Simulation summary

DD-PBE0 on HSE06 geometries run on 4H-carborundum, oxygen in an interstitial position neighboring a substitutional scandium impurity at the silicon site, 4H, charge +1, spin 1, on the quasi-cubic Si site, C1 symmetry (remark: the ground state is unsure) finished: net spin on all the C atoms = 1.66 electrons, net spin on all the O atoms = 0.09 electrons, net spin on all the Sc atoms = 0.16 electrons, net spin on all the Si atoms = 0.10 electrons